{"formula": "Sn4Se3S2", "sg": "#8", "xc": "HSE06", "remark": "doubtful: it includes the strain energy of another functional's geometry", "energy of mixing from Sn4S5 and Sn4Se5 in the I4/m structure [meV/atom]": 2.918}